Computed values

rSCAN predicts that B20 CrGe (space group P213) (-2% biaxial strain in the (001) plane) has a DOS near E_F (about ±0.2 eV) of 0.612 states/eV per atom, a spin polarisation near the Fermi level of -11.42 % and a highest spin moment of any atom of 1.980 μB.